1. La0.5Y0.5AlO3/BiAlO3 on BiAlO3(001): a dielectric-dependent hybrid with spin–orbit coupling (remark: this method failed a lab check: barrier for electrons) electron barrier from the first layer into the second -2.392 eV
2. Zn0.0625Cd0.0625Mg0.875S/Ge heterojunction, strained to Ge (110): HSE06 with spin–orbit coupling (remark: this method failed a lab check: barrier for electrons) electron barrier from the first layer into the second -0.396 eV
3. In0.8125Ga0.1875As0.5P0.5/InP on InP(001): HSE06 with spin–orbit coupling electron barrier from the first layer into the second 0.184 eV, hole barrier from the first layer into the second 0.262 eV, calculated first layer's gap 0.938 eV, calculated second layer's gap 1.384 eV
4. Al0.9375In0.0625As/AlSb0.375P0.625 heterojunction, strained to GaAs (001): HSE06 with spin–orbit coupling electron barrier from the first layer into the second -0.138 eV, hole barrier from the first layer into the second -0.487 eV, calculated first layer's gap 1.923 eV, calculated second layer's gap 1.298 eV
5. GaSb0.1875P0.8125/GaP heterojunction, strained to GaP (001): HSE06 with spin–orbit coupling electron barrier from the first layer into the second 0.139 eV, hole barrier from the first layer into the second 0.639 eV, calculated first layer's gap 1.440 eV, calculated second layer's gap 2.218 eV
6. GaAs/AlP0.5625As0.4375 heterojunction, strained to GaAs (110): HSE06 with spin–orbit coupling electron barrier from the first layer into the second -0.080 eV, hole barrier from the first layer into the second 0.765 eV, calculated first layer's gap 1.304 eV, calculated second layer's gap 1.989 eV
7. Ge0.71875Si0.28125/Ge heterojunction, strained to Ge0.71875Si0.28125 (001): HSE06 with spin–orbit coupling electron barrier from the first layer into the second 0.062 eV, hole barrier from the first layer into the second -0.292 eV, calculated first layer's gap 0.931 eV, calculated second layer's gap 0.702 eV
8. AlSb0.8125As0.1875/InAs heterojunction, strained to InAs (001): HSE06 with spin–orbit coupling electron barrier from the first layer into the second -1.288 eV, hole barrier from the first layer into the second 0.116 eV, calculated first layer's gap 1.472 eV, calculated second layer's gap 0.300 eV
9. Ge/Ga0.4375Al0.5625As heterojunction, strained to Ge (110): HSE06 with spin–orbit coupling (remark: this method failed a lab check: barrier for electrons) electron barrier from the first layer into the second 0.276 eV
10. InSb/Ga0.25In0.75Sb heterojunction, strained to InSb (110): HSE06 with spin–orbit coupling (remark: a layer has next to no gap) electron barrier from the first layer into the second -0.153 eV, hole barrier from the first layer into the second -0.036 eV, calculated first layer's gap 0.077 eV, calculated second layer's gap -0.112 eV
11. MgTe0.4375Se0.5625/InSb0.4375P0.5625 heterojunction, strained to MgTe0.4375Se0.5625 (110): HSE06 with spin–orbit coupling (remark: this method failed a lab check: barrier for electrons) electron barrier from the first layer into the second -1.010 eV
12. GaAs/Al0.625Ga0.375As0.875P0.125 on GaAs(001): HSE06 with spin–orbit coupling electron barrier from the first layer into the second 0.237 eV, hole barrier from the first layer into the second 0.408 eV, calculated first layer's gap 1.304 eV, calculated second layer's gap 1.949 eV
13. InP/Al0.125In0.875As heterojunction, strained to InP (001): HSE06 with spin–orbit coupling electron barrier from the first layer into the second -0.296 eV, hole barrier from the first layer into the second -0.488 eV, calculated first layer's gap 1.384 eV, calculated second layer's gap 0.600 eV
14. Zn0.1875Cd0.8125Se/Zn0.75Cd0.25Se0.1875Te0.8125 on Zn0.1875Cd0.8125Se(001): HSE06 with spin–orbit coupling electron barrier from the first layer into the second 0.918 eV, hole barrier from the first layer into the second -0.796 eV, calculated first layer's gap 1.498 eV, calculated second layer's gap 1.620 eV
15. K0.5Na0.5NbO3/KTaO3 on KTaO3(001): a dielectric-dependent hybrid with spin–orbit coupling (remark: this method failed a lab check: barrier for electrons) electron barrier from the first layer into the second 0.577 eV
16. Ge/Ge0.3125Si0.6875 heterojunction, strained to Si (001): HSE06 with spin–orbit coupling electron barrier from the first layer into the second -0.291 eV, hole barrier from the first layer into the second 0.731 eV, calculated first layer's gap 0.455 eV, calculated second layer's gap 0.896 eV
17. Ge0.625Si0.375/Si heterojunction, strained to Si (001): HSE06 with spin–orbit coupling electron barrier from the first layer into the second -0.227 eV, hole barrier from the first layer into the second 0.657 eV, calculated first layer's gap 0.693 eV, calculated second layer's gap 1.123 eV
18. Zn0.5625Hg0.4375Se/MgSe0.75S0.25 heterojunction, strained to InP (110): HSE06 with spin–orbit coupling electron barrier from the first layer into the second 1.468 eV, hole barrier from the first layer into the second 1.165 eV, calculated first layer's gap 0.981 eV, calculated second layer's gap 3.614 eV
19. Zn0.75Mg0.25Se0.1875Te0.8125/In0.0625Ga0.9375P0.1875Sb0.8125 on InAs(110): HSE06 with spin–orbit coupling (remark: this method failed a lab check: barrier for electrons) electron barrier from the first layer into the second -0.604 eV
20. Cd0.3125Mg0.6875S/MgS on GaAs(001): HSE06 with spin–orbit coupling electron barrier from the first layer into the second 0.604 eV, hole barrier from the first layer into the second 0.404 eV, calculated first layer's gap 3.526 eV, calculated second layer's gap 4.534 eV
21. β-Al0.5In0.25Ga1.25O3/β-Ga1.75In0.25O3 heterojunction, strained to β-Ga1.75In0.25O3 (−201): a dielectric-dependent hybrid with spin–orbit coupling electron barrier from the first layer into the second -0.317 eV, calculated first layer's gap 5.014 eV, calculated second layer's gap 4.757 eV
22. Ga0.0625Al0.9375Sb/GaSb heterojunction, strained to GaSb (001): HSE06 with spin–orbit coupling electron barrier from the first layer into the second -0.418 eV, hole barrier from the first layer into the second -0.417 eV, calculated first layer's gap 1.423 eV, calculated second layer's gap 0.589 eV
23. Ga0.125In0.875As/AlSb heterojunction, strained to InAs (001): HSE06 with spin–orbit coupling electron barrier from the first layer into the second 1.353 eV, hole barrier from the first layer into the second -0.190 eV, calculated first layer's gap 0.256 eV, calculated second layer's gap 1.419 eV
24. InP0.3125As0.6875/InP0.4375As0.5625 heterojunction, strained to InP (110): HSE06 with spin–orbit coupling electron barrier from the first layer into the second 0.048 eV, hole barrier from the first layer into the second 0.084 eV, calculated first layer's gap 0.660 eV, calculated second layer's gap 0.791 eV
25. AlAs0.125P0.8125Sb0.0625/Ge on GaAs(110): HSE06 with spin–orbit coupling (remark: this method failed a lab check: barrier for electrons) electron barrier from the first layer into the second 0.223 eV
26. Cd0.125Mg0.875S/GaAs on GaAs(110): HSE06 with spin–orbit coupling (remark: this method failed a lab check: barrier for electrons) electron barrier from the first layer into the second -0.350 eV
27. LaAlO3/SrTiO3 on LaAlO3(001): a dielectric-dependent hybrid with spin–orbit coupling (remark: this method failed a lab check: barrier for electrons) electron barrier from the first layer into the second -1.863 eV
28. In0.125Al0.875As0.125Sb0.875/AlSb heterojunction, strained to InAs (001): HSE06 with spin–orbit coupling electron barrier from the first layer into the second -0.003 eV, hole barrier from the first layer into the second 0.014 eV, calculated first layer's gap 1.408 eV, calculated second layer's gap 1.419 eV
29. Pb0.5Ba0.5TiO3/KSb0.25Nb0.75O3 heterojunction, strained to PbSnO3 (001): a dielectric-dependent hybrid with spin–orbit coupling (remark: this method failed a lab check: barrier for electrons) electron barrier from the first layer into the second -0.148 eV
30. Al0.8125In0.1875P/AlSb0.125P0.875 heterojunction, strained to GaAs (001): HSE06 with spin–orbit coupling electron barrier from the first layer into the second -0.092 eV, hole barrier from the first layer into the second -0.343 eV, calculated first layer's gap 2.039 eV, calculated second layer's gap 1.603 eV
31. In0.75Al0.25P/ZnS0.4375Te0.5625 on InP(110): HSE06 with spin–orbit coupling (remark: this method failed a lab check: barrier for electrons) electron barrier from the first layer into the second 0.253 eV
32. Ga0.1875Al0.8125As/Ga0.875Al0.125As heterojunction, strained to GaAs (001): HSE06 with spin–orbit coupling electron barrier from the first layer into the second -0.126 eV, hole barrier from the first layer into the second -0.402 eV, calculated first layer's gap 1.967 eV, calculated second layer's gap 1.439 eV